{"formula": "Hf3Mn4Al", "sg": "R-3m", "xc": "PBEsol", "lowest optical-branch frequency at the BZ center (negative for an imaginary mode) [1/cm]": 99.39}
{"formula": "Hf3Zr2TiCu6", "sg": "Cmm2", "xc": "HSE06", "formation energy from the elements [eV per atom]": -0.12}